Computed values

Task: estimate the PET-OMAD-S (machine-learned potential) result for Zn₂PdLaSi (space group No. 44) (remark: doubtful: it relaxed to a cell whose proportions differ from the given one's by over 8%).
Answer: arithmetic mean of the Voigt and Reuss shear moduli 33.43 GPa, Hill Young's modulus EH 89.68 GPa, Hill-averaged Poisson ratio 0.341, polycrystalline P-wave velocity 4.334 km/s, vt (polycrystal) 2.128 km/s and Debye characteristic temperature from elastic data 270.6 K

Q: What does GGA-PBEsol give for InLuSr₂Te₄ (space group No. 10) (using the Sr₂LaInTe₄ cell parameters)?
A: The arithmetic mean of the Voigt and Reuss shear moduli is 19.18 GPa, the Hill Young's modulus EH is 47.11 GPa, the Hill-averaged Poisson ratio is 0.228, the polycrystalline P-wave velocity is 3.087 km/s, the vt (polycrystal) is 1.833 km/s and the Debye characteristic temperature from elastic data is 183.9 K.

Task: estimate the MACE-MPA-0 (machine-learned potential) result for MoCrSrO₆ (space group No. 8).
Answer: arithmetic mean of the Voigt and Reuss shear moduli 14.24 GPa, Hill Young's modulus EH 37.37 GPa, Hill-averaged Poisson ratio 0.312, polycrystalline P-wave velocity 3.873 km/s, vt (polycrystal) 2.024 km/s and Debye characteristic temperature from elastic data 259.1 K

Q: What does PET-OMat-S (machine-learned potential) give for Ga₂Co₂Sc (space group No. 139)?
A: The arithmetic mean of the Voigt and Reuss shear moduli is 29.17 GPa, the Hill Young's modulus EH is 80.86 GPa, the elastic stiffness coefficient c11 is 133.2 GPa, the elastic stiffness coefficient c12 is 103.2 GPa, the elastic stiffness coefficient c13 is 108.0 GPa and the elastic stiffness coefficient c33 is 169.3 GPa.

Q: What does MACE-MPA-0 (machine-learned potential) give for Ga₅In₂N₇ (space group No. 160)?
A: The arithmetic mean of the Voigt and Reuss shear moduli is 71.84 GPa, the Hill Young's modulus EH is 183.4 GPa, the elastic stiffness coefficient c11 is 258.7 GPa, the elastic stiffness coefficient c12 is 82.55 GPa, the elastic stiffness coefficient c13 is 61.44 GPa and the elastic stiffness coefficient c33 is 303.1 GPa.

Task: estimate the MACE-MPA-0 (machine-learned potential) result for PdRuTi₄ (space group No. 123).
Answer: arithmetic mean of the Voigt and Reuss shear moduli 64.54 GPa, Hill Young's modulus EH 171.6 GPa, elastic stiffness coefficient c11 275.5 GPa, elastic stiffness coefficient c12 105.8 GPa, elastic stiffness coefficient c13 129.2 GPa and elastic stiffness coefficient c33 232.7 GPa

Task: estimate the SevenNet-l3i5+D3(BJ) (machine-learned potential) result for strontium monoaluminate (space group No. 11).
Answer: arithmetic mean of the Voigt and Reuss shear moduli 79.17 GPa, Hill Young's modulus EH 201.1 GPa, Hill-averaged Poisson ratio 0.270, polycrystalline P-wave velocity 7.579 km/s, vt (polycrystal) 4.256 km/s and Debye characteristic temperature from elastic data 631.0 K

Q: What does MACE-MPA-0 (machine-learned potential) give for HfSrTeO₆ (space group No. 149)?
A: The arithmetic mean of the Voigt and Reuss shear moduli is 43.93 GPa, the Hill Young's modulus EH is 113.2 GPa, the elastic stiffness coefficient c11 is 210.8 GPa, the elastic stiffness coefficient c12 is 100.7 GPa, the elastic stiffness coefficient c13 is 43.65 GPa and the elastic stiffness coefficient c33 is 94.83 GPa.

Task: estimate the PET-OMat-S (machine-learned potential) result for Fe₂RuV (space group No. 123).
Answer: arithmetic mean of the Voigt and Reuss shear moduli 55.36 GPa, Hill Young's modulus EH 143.2 GPa, elastic stiffness coefficient c11 173.9 GPa, elastic stiffness coefficient c12 154.2 GPa, elastic stiffness coefficient c13 82.64 GPa and elastic stiffness coefficient c33 119.6 GPa

Q: What does PET-OMat-S (machine-learned potential) give for Nb₄Ta₂Al (space group No. 12)?
A: The arithmetic mean of the Voigt and Reuss shear moduli is 38.21 GPa, the Hill Young's modulus EH is 106.1 GPa, the Hill-averaged Poisson ratio is 0.388, the polycrystalline P-wave velocity is 4.576 km/s, the vt (polycrystal) is 1.954 km/s and the Debye characteristic temperature from elastic data is 250.8 K.

Task: estimate the MACE-MPA-0 (machine-learned potential) result for Y₂Mg₃O₆ (space group No. 160).
Answer: arithmetic mean of the Voigt and Reuss shear moduli 45.38 GPa, Hill Young's modulus EH 118.3 GPa, elastic stiffness coefficient c11 176.9 GPa, elastic stiffness coefficient c12 98.01 GPa, elastic stiffness coefficient c13 59.06 GPa and elastic stiffness coefficient c33 137.6 GPa

Task: estimate the PET-OMAD-S (machine-learned potential) result for AlIn₅N₃As₃ (space group No. 156).
Answer: arithmetic mean of the Voigt and Reuss shear moduli 26.70 GPa, Hill Young's modulus EH 72.02 GPa, elastic stiffness coefficient c11 115.1 GPa, elastic stiffness coefficient c12 59.22 GPa, elastic stiffness coefficient c13 55.09 GPa and elastic stiffness coefficient c33 148.8 GPa

Q: What does SevenNet-0 (machine-learned potential) give for Cs2NaNbOH5 (space group I4mm)?
A: The arithmetic mean of the Voigt and Reuss shear moduli is 5.77 GPa, the Hill Young's modulus EH is 14.83 GPa, the elastic stiffness coefficient c11 is 20.98 GPa, the elastic stiffness coefficient c12 is 5.95 GPa, the elastic stiffness coefficient c13 is 8.75 GPa and the elastic stiffness coefficient c33 is 15.20 GPa.

Q: What does MACE-MPA-0 (machine-learned potential) give for Al₂NiRuCo₄ (space group No. 65)?
A: The arithmetic mean of the Voigt and Reuss shear moduli is 62.55 GPa, the Hill Young's modulus EH is 166.8 GPa, the Hill-averaged Poisson ratio is 0.333, the polycrystalline P-wave velocity is 5.649 km/s, the vt (polycrystal) is 2.825 km/s and the Debye characteristic temperature from elastic data is 413.2 K.

Q: What does vdW-DF2 give for SiCl₃ (space group No. 148)?
A: The arithmetic mean of the Voigt and Reuss shear moduli is 5.18 GPa, the Hill Young's modulus EH is 13.66 GPa, the elastic stiffness coefficient c11 is 26.80 GPa, the elastic stiffness coefficient c12 is 8.86 GPa and the elastic stiffness coefficient c13 is 4.16 GPa.

Q: What does PET-MAD-S 1.6 (machine-learned potential) give for Au₂Mo₃V (space group No. 1)?
A: The arithmetic mean of the Voigt and Reuss shear moduli is 45.79 GPa, the Hill Young's modulus EH is 126.9 GPa, the Hill-averaged Poisson ratio is 0.386, the polycrystalline P-wave velocity is 4.400 km/s, the vt (polycrystal) is 1.898 km/s and the Debye characteristic temperature from elastic data is 253.6 K.

Q: What does r2SCAN+rVV10 give for ferric iodide (space group No. 12) (remark: doubtful: the cell is unstable against strain in DFT)?
A: The arithmetic mean of the Voigt and Reuss shear moduli is 9.84 GPa, the Hill Young's modulus EH is 24.40 GPa and the Hill-averaged Poisson ratio is 0.240.

Q: What does PET-OMat-S (machine-learned potential) give for Ni₄VS₄ (space group No. 121)?
A: The arithmetic mean of the Voigt and Reuss shear moduli is 45.17 GPa, the Hill Young's modulus EH is 119.4 GPa, the elastic stiffness coefficient c11 is 171.5 GPa, the elastic stiffness coefficient c12 is 78.36 GPa, the elastic stiffness coefficient c13 is 86.96 GPa and the elastic stiffness coefficient c33 is 156.3 GPa.

Task: estimate the rev-vdW-DF2 result for H₄NI phase III.
Answer: arithmetic mean of the Voigt and Reuss shear moduli 8.14 GPa, Hill Young's modulus EH 20.05 GPa, elastic stiffness coefficient c11 24.11 GPa, elastic stiffness coefficient c12 12.44 GPa and elastic stiffness coefficient c13 4.65 GPa

Q: What does PET-OMat-S (machine-learned potential) give for HfSi₆C₇ (space group No. 44)?
A: The arithmetic mean of the Voigt and Reuss shear moduli is 128.1 GPa, the Hill Young's modulus EH is 314.3 GPa, the Hill-averaged Poisson ratio is 0.227, the polycrystalline P-wave velocity is 8.917 km/s, the vt (polycrystal) is 5.297 km/s and the Debye characteristic temperature from elastic data is 780.4 K.

Task: estimate the r²SCAN result for Ga₃PAs₂ (space group No. 119).
Answer: arithmetic mean of the Voigt and Reuss shear moduli 51.13 GPa, Hill Young's modulus EH 125.2 GPa, elastic stiffness coefficient c11 151.4 GPa, elastic stiffness coefficient c12 23.73 GPa and elastic stiffness coefficient c13 51.89 GPa

Q: What does PET-OMat-S (machine-learned potential) give for IrNiGe₂ (space group No. 11)?
A: The arithmetic mean of the Voigt and Reuss shear moduli is 52.97 GPa, the Hill Young's modulus EH is 142.3 GPa, the Hill-averaged Poisson ratio is 0.343, the polycrystalline P-wave velocity is 4.434 km/s, the vt (polycrystal) is 2.165 km/s and the Debye characteristic temperature from elastic data is 296.6 K.

Q: What does SevenNet-l3i5 (machine-learned potential) give for GaB₅P₆ (space group No. 156)?
A: The arithmetic mean of the Voigt and Reuss shear moduli is 61.21 GPa, the Hill Young's modulus EH is 159.3 GPa, the elastic stiffness coefficient c11 is 202.2 GPa, the elastic stiffness coefficient c12 is 76.74 GPa, the elastic stiffness coefficient c13 is 95.05 GPa and the elastic stiffness coefficient c33 is 285.3 GPa.

Task: estimate the r²SCAN result for RhBaO₆Cl (space group No. 149).
Answer: arithmetic mean of the Voigt and Reuss shear moduli 44.43 GPa, Hill Young's modulus EH 116.7 GPa, elastic stiffness coefficient c11 217.2 GPa, elastic stiffness coefficient c12 104.6 GPa, elastic stiffness coefficient c13 47.00 GPa and elastic stiffness coefficient c33 145.6 GPa

Q: What does rVV10 give for Bi₂Se₂Te (space group No. 6)?
A: The arithmetic mean of the Voigt and Reuss shear moduli is 19.82 GPa, the Hill Young's modulus EH is 50.11 GPa and the Hill-averaged Poisson ratio is 0.264.

Q: What does SevenNet-0 (machine-learned potential) give for SnIn₂La₆Ge (space group No. 22)?
A: The arithmetic mean of the Voigt and Reuss shear moduli is 7.03 GPa, the Hill Young's modulus EH is 19.72 GPa, the Hill-averaged Poisson ratio is 0.402, the polycrystalline P-wave velocity is 2.570 km/s, the vt (polycrystal) is 1.040 km/s and the Debye characteristic temperature from elastic data is 110.4 K.

Q: What does PET-OMat-S (machine-learned potential) give for Ni3HgAl2 (space group P4/mmm)?
A: The arithmetic mean of the Voigt and Reuss shear moduli is 52.36 GPa, the Hill Young's modulus EH is 139.5 GPa, the elastic stiffness coefficient c11 is 178.4 GPa, the elastic stiffness coefficient c12 is 127.4 GPa, the elastic stiffness coefficient c13 is 112.2 GPa and the elastic stiffness coefficient c33 is 185.9 GPa.

Q: What does PET-MAD-S 1.6 (machine-learned potential) give for Y₄BSeS₂ (space group No. 74) (ordered, space group Imma, 62% unlike pairs)?
A: The arithmetic mean of the Voigt and Reuss shear moduli is 48.98 GPa, the Hill Young's modulus EH is 123.2 GPa, the highest Γ-point phonon frequency of the simulation cell is 324.4 cm-1, the configurational energy (Cmmm ordering taken as zero) is 124.8 meV/atom, the Hill-averaged Poisson ratio is 0.258 and the polycrystalline P-wave velocity is 5.546 km/s.

Q: What does MACE-MPA-0 (machine-learned potential) give for Co₈Fe₂WV (space group No. 115)?
A: The arithmetic mean of the Voigt and Reuss shear moduli is 104.5 GPa, the Hill Young's modulus EH is 272.8 GPa, the elastic stiffness coefficient c11 is 381.2 GPa, the elastic stiffness coefficient c12 is 147.1 GPa, the elastic stiffness coefficient c13 is 174.3 GPa and the elastic stiffness coefficient c33 is 352.5 GPa.

Q: What does GGA-PBEsol give for Hg3Zn2S2Te3 (space group Imm2)?
A: The arithmetic mean of the Voigt and Reuss shear moduli is 16.53 GPa, the Hill Young's modulus EH is 44.86 GPa, the Hill-averaged Poisson ratio is 0.357, the polycrystalline P-wave velocity is 3.245 km/s, the vt (polycrystal) is 1.532 km/s and the Debye characteristic temperature from elastic data is 169.4 K.

Task: estimate the MACE-MPA-0 (machine-learned potential) result for Ga₈NiCuRh₆ (space group No. 139).
Answer: arithmetic mean of the Voigt and Reuss shear moduli 45.61 GPa, Hill Young's modulus EH 125.3 GPa, elastic stiffness coefficient c11 237.5 GPa, elastic stiffness coefficient c12 118.2 GPa, elastic stiffness coefficient c13 141.9 GPa and elastic stiffness coefficient c33 205.1 GPa

Q: What does AM05 give for wurtzite mercuric sulfide?
A: The arithmetic mean of the Voigt and Reuss shear moduli is 13.12 GPa, the Hill Young's modulus EH is 36.62 GPa, the elastic stiffness coefficient c11 is 78.89 GPa, the elastic stiffness coefficient c12 is 54.33 GPa, the elastic stiffness coefficient c13 is 43.54 GPa and the elastic stiffness coefficient c33 is 84.76 GPa.